Simulation summary

orthorhombic Y-Cu-Ga compound YCuGa2 (space group Cmmm, #65); DFT (r2SCAN); formation enthalpy: -0.59 eV per atom
orthorhombic InSbO3 (space group Pna2_1, #33); DFT (r2SCAN); formation enthalpy: -1.53 eV per atom
hexagonal scandium gold germanide (ScAuGe) (space group P6_3mc, #186); DFT (r2SCAN); formation enthalpy: -0.79 eV per atom
orthorhombic zirconium digermanide (space group Cmcm, #63); DFT (r2SCAN); formation enthalpy: -0.63 eV per atom